DFT results

| crystal | space group | theory | remark | result |
|---|---|---|---|---|
| Cs4 Cu1 K1 O2 S1 | #123 | DFT (r2SCAN) | doubtful | hole mass (harmonic mean over directions) 2.284 m_e |
| Al1 Cs1 Se3 | #9 | LAK | - | hole mass (harmonic mean over directions) 1.752 m_e |
| Pb2AlNbO6 | Pmm2 | r2SCAN+rVV10 | - | hole mass (harmonic mean over directions) 0.500 m_e |
| ordered Al$_{1.5}$Ga$_{0.5}$YN$_3$ | #187 | DFT (r2SCAN) | - | hole mass (harmonic mean over directions) 1.389 m_e |
| Ca1 I6 Sr2 | #189 | DFT (PBEsol) | doubtful | hole mass (harmonic mean over directions) 0.780 m_e |
| Br1 Na1 O6 Pd1 | #149 | mBEEF | doubtful | hole mass (harmonic mean over directions) 5.685 m_e |
| Sn3Ge3Se2S2Te2 | Cm | DFT (r2SCAN) | - | hole mass (harmonic mean over directions) 0.171 m_e; shear modulus (Hill average) 18.09 GPa; Young's modulus (Hill average) 45.29 GPa; highest zone-centre vibration of the computed cell 235.1 cm⁻¹; Poisson's ratio (Hill average) 0.252; longitudinal speed of sound in a polycrystal 3.172 km/s |
| Al2 Ca1 S4 | #111 | DFT (LDA) | doubtful | hole mass (harmonic mean over directions) 1.059 m_e |
| As2 Ba4 Bi2 In1 Tl3 | #8 | DFT (PBEsol) | - | hole mass (harmonic mean over directions) 0.500 m_e; shear modulus (Hill average) 16.33 GPa; Young's modulus (Hill average) 41.85 GPa; highest zone-centre vibration of the computed cell 139.6 cm⁻¹; energy of mixing from Ba4Tl3InAs4 and Ba4Tl3InBi4 in the Cm structure 14.42 meV/atom; Poisson's ratio (Hill average) 0.281 |
| Al6 As5 Ga1 P2 | #160 | DFT (r2SCAN) | - | hole mass (harmonic mean over directions) 0.281 m_e |
| ordered Mg$_{0.25}$Cd$_{0.75}$Se$_{0.25}$Te$_{0.75}$ | #156 | DFT (r2SCAN) | - | hole mass (harmonic mean over directions) 0.316 m_e |
| Cs1 Se2 Y1 | #164 | MS0 | - | hole mass (harmonic mean over directions) 0.527 m_e |
| Sn2GeSiO8 | C2/m | r2SCAN+rVV10 | - | hole mass (harmonic mean over directions) 1.373 m_e |
| Au3VS2Te2 | Cmm2 | DFT (r2SCAN) | - | hole mass (harmonic mean over directions) 0.335 m_e |
| Na1 O2 Rb5 Te1 | #123 | DFT (LDA) | doubtful | hole mass (harmonic mean over directions) 2.051 m_e |
| As1 In1 O4 | #88 | DFT (PBEsol) | doubtful | hole mass (harmonic mean over directions) 2.833 m_e |
| InAl4P5 | I-4m2 | DFT (LDA) | - | hole mass (harmonic mean over directions) 0.327 m_e |
| Cd2 In1 O8 Sc3 | #166 | DFT (PBEsol) | doubtful | hole mass (harmonic mean over directions) 1.656 m_e |
| LiTiPtAl | F-43m | MS-B86bl | doubtful | hole mass (harmonic mean over directions) 1.207 m_e |
| ordered CsAuTe$_{0.5}$Se$_{2.5}$ | #5 | DFT (PBEsol) | - | hole mass (harmonic mean over directions) 0.462 m_e; shear modulus (Hill average) 7.63 GPa; Young's modulus (Hill average) 19.93 GPa; highest zone-centre vibration of the computed cell 231.7 cm⁻¹; energy of mixing from CsAuSe3 and CsAuTe3 in the C2/c structure -3.773 meV/atom; Poisson's ratio (Hill average) 0.306 |
| As3 Hg1 O6 Tl1 | #146 | DFT (PBEsol) | - | hole mass (harmonic mean over directions) 1.247 m_e; shear modulus (Hill average) 10.59 GPa; Young's modulus (Hill average) 28.11 GPa; elastic constant C11 38.64 GPa; elastic constant C12 21.70 GPa |
| MgCdO2 | Pmmn | TASK | - | hole mass (harmonic mean over directions) 1.268 m_e |
| AgPN2 | I-42d | GAM | - | hole mass (harmonic mean over directions) 1.232 m_e; shear modulus (Hill average) 87.03 GPa; Young's modulus (Hill average) 222.9 GPa; elastic constant C11 287.8 GPa; elastic constant C12 78.70 GPa |
| Al1 Li1 S2 | #122 | DFT (PBEsol) | - | hole mass (harmonic mean over directions) 0.702 m_e; shear modulus (Hill average) 21.30 GPa; Young's modulus (Hill average) 55.62 GPa; elastic constant C11 67.73 GPa; elastic constant C12 30.97 GPa |